Computed values

H in an interstitial position (Hᵢ) in Ca6 Ge2 O1 in P2₁/c was studied in the study of a defect in HSE06 (with r2SCAN's lattice and size correction), where its donor level below the CBM (HSE06) equals 0.04 eV, its defect acceptor charge transition level (CTL) relative to E_V from the HSE06 hybrid functional equals 0.80 eV, its depth of the deepest CTL from the closest band edge (HSE06 hybrid functional) equals 0.04 eV and its formation energy of interstitial H⁺ at the valence band maximum (HSE06, relative to H₂ gas) equals -0.58 eV. Within the study of a defect in HSE06 (with r2SCAN+rVV10's lattice and size correction), Hg in an interstitial position (Hgᵢ) in 2H-MoS₂ in P6₃/mmc is found to have a donor level below the CBM (HSE06) of 0.79 eV and a depth of the deepest CTL from the closest band edge (HSE06 hybrid functional) of 0.66 eV. Within the study of a defect in HSE06 (with r2SCAN+rVV10's lattice and size correction), Ti replacing Bi (Ti_Bi) in Bi1 Sb1 Te3 in P2/m is found to have a donor level below the CBM (HSE06) of 0.58 eV and a depth of the deepest CTL from the closest band edge (HSE06 hybrid functional) of 0.06 eV. Pt replacing Ag (Pt_Ag) in wurtz-stannite Ag₂CdSiS₄ was studied in the study of a defect in HSE06 (with r2SCAN's lattice and size correction), where its donor level below the CBM (HSE06) equals 1.62 eV, its defect acceptor charge transition level (CTL) relative to E_V from the HSE06 hybrid functional equals 1.24 eV and its depth of the deepest CTL from the closest band edge (HSE06 hybrid functional) equals 0.98 eV. Interstitial C in Cu2CdGeTe2S2 in C2 was studied in the study of a defect in HSE06 (with r2SCAN's lattice and size correction), where its donor level below the CBM (HSE06) equals 0.97 eV and its depth of the deepest CTL from the closest band edge (HSE06 hybrid functional) equals 0.20 eV. Within the study of a defect in HSE06 (with r2SCAN's lattice and size correction), Ti on Zr's site in ZrO2 in Pca21 is found to have a donor level below the CBM (HSE06) of 4.48 eV, a defect acceptor charge transition level (CTL) relative to E_V from the HSE06 hybrid functional of 3.66 eV and a depth of the deepest CTL from the closest band edge (HSE06 hybrid functional) of 1.84 eV. A substitutional B impurity at the Zn site in MgZn2Se3 in Cc was studied in a hydrogen-like model (on r2SCAN's band mass) (remark: a hydrogen-like estimate), where its donor level below the CBM (HSE06) equals 0.03 eV and its depth of the deepest CTL from the closest band edge (HSE06 hybrid functional) equals 0.03 eV. Within the study of a defect in HSE06 (with r2SCAN's lattice and size correction), Mg in an interstitial position (Mgᵢ) in Al2 C1 O1 in R3̄m is found to have a donor level below the CBM (HSE06) of 0.48 eV and a depth of the deepest CTL from the closest band edge (HSE06 hybrid functional) of 0.73 eV. W replacing Ta (W_Ta) in In1 O9 Ta3 in P2₁/m was studied in the study of a defect in HSE06 (with r2SCAN's lattice and size correction), where its donor level below the CBM (HSE06) equals 0.90 eV, its defect acceptor charge transition level (CTL) relative to E_V from the HSE06 hybrid functional equals 4.19 eV and its depth of the deepest CTL from the closest band edge (HSE06 hybrid functional) equals 0.90 eV. Rh replacing vanadium (Rh_V) in Ba1 O21 V8 in P1̄ was studied in the study of a defect in HSE06 (in r2SCAN's lattice), where its donor level below the CBM (HSE06) equals 1.76 eV, its defect acceptor charge transition level (CTL) relative to E_V from the HSE06 hybrid functional equals 1.83 eV and its depth of the deepest CTL from the closest band edge (HSE06 hybrid functional) equals 0.73 eV. Sb replacing Zn (Sb_Zn) in ordered Cd₀.₅Zn₀.₅SnAs₂ in I4̄ was studied in a hydrogen-like model (on r2SCAN's band mass) (remark: a hydrogen-like estimate), where its donor level below the CBM (HSE06) equals 0.00 eV. Within the study of a defect in HSE06 (with r2SCAN's lattice and size correction), La replacing Mg (La_Mg) in pseudobrookite MgTi₂O₅ is found to have a donor level below the CBM (HSE06) of 0.38 eV and a depth of the deepest CTL from the closest band edge (HSE06 hybrid functional) of 0.98 eV.